Task: estimate the ωB97M(2) with measured sublimation enthalpies result for the reaction NiCp(NO)(g) + 5 HCOOH(g) → Ni(s) + 10 CO(g) + 15/2 H2(g) + NO(g) (remark: the same calculation in ωB97M-V missed its lab check).
Answer: ΔrH(298 K) 8.16 eV

Task: estimate the ωB97M(2) with measured sublimation enthalpies and rev-vdW-DF2's formation energy of the solid result for the reaction CoCp2(g) + 4 SiH3Cl(g) → CoSi2(s) + 2 SiCl2(g) + 5 C2H2(g) + 6 H2(g) (remark: the same calculation in ωB97M-V missed its lab check).
Answer: ΔrH(298 K) 11.43 eV

Task: estimate the ωB97M(2) with measured sublimation enthalpies and rev-vdW-DF2's formation energy of the solid result for the reaction Mo(C6H6)2(g) + 4 SiH3Cl(g) → MoSi2(s) + C6H6(g) + 2 SiCl2(g) + 3 C2H2(g) + 6 H2(g) (remark: the same calculation in ωB97M-V missed its lab check).
Answer: ΔrH(298 K) 6.27 eV

Q: What does CCSD(T) with measured sublimation enthalpies give for the reaction WF6(g) + 3/2 SiH3CH3(g) → W(s) + 3/2 SiF4(g) + 9/4 H2(g) + 3/2 CH3(g)?
A: The ΔrH(298 K) is -3.35 eV.